First-principles data

- Y<sub>2</sub>WCrSi<sub>2</sub>C (Cm): r²SCAN volume dependence of the magnetic moment, ∂ln m/∂ln V 6.57, bulk modulus under hydrostatic loading 132 GPa
- Sc<sub>3</sub>CSb (Cmmm): r²SCAN elastic constant C<sub>11</sub> 190 GPa, elastic constant C<sub>12</sub> 37.0 GPa, elastic constant C<sub>13</sub> 37.6 GPa, elastic constant C<sub>22</sub> 200 GPa, elastic constant C<sub>23</sub> 34.4 GPa, elastic constant C<sub>33</sub> 232 GPa